Calculated properties

Within DFT (PBE), TlAgNiF4 [I4mm, no. 107] (remark: doubtful: it includes the strain energy of another functional's geometry) is found to have a ΔEf of -1.43 eV atom⁻¹. Within DFT (PBE), Mn2Ni2SiGe [Pmc21, no. 26] is found to have a ΔEf of -0.36 eV atom⁻¹. ZnSn3O4 [P4mm, no. 99] was studied in rev-vdW-DF2, where its ΔEf equals -1.36 eV atom⁻¹. W3MoO12 [I4mm, no. 107] was studied in r2SCAN meta-GGA, where its ΔEf equals -2.25 eV atom⁻¹. Cd4P2Se [P-6m2, no. 187] was studied in PET-OMAD-S (machine-learned potential), where its ΔEf equals -0.09 eV atom⁻¹. Within DFT-LDA, InNbO2 [R-3m] (remark: doubtful: it includes the strain energy of another functional's geometry) is found to have a ΔEf of -1.92 eV atom⁻¹. K4LiAlF8 [C2/m, no. 12] was studied in DFT (PBE), where its ΔEf equals -3.03 eV atom⁻¹. Within PBE+U, Sr11Eu3Sn3As12 [R3, no. 146] is found to have a ΔEf of -1.02 eV atom⁻¹. Na2GeO3 [Cmc21, no. 36] was studied in PBEsol+D3, where its ΔEf equals -1.85 eV atom⁻¹. Within WC, TiAlSb2 [P-4m2, no. 115] is found to have a ΔEf of 0.13 eV atom⁻¹. Within vdW-DF-cx, MgBe2As2 [P-3m1, no. 164] is found to have a ΔEf of -0.33 eV atom⁻¹. Within PET-OMAD-S (machine-learned potential), ZnIn2S4 [I-4, no. 82] is found to have a ΔEf of -0.64 eV atom⁻¹.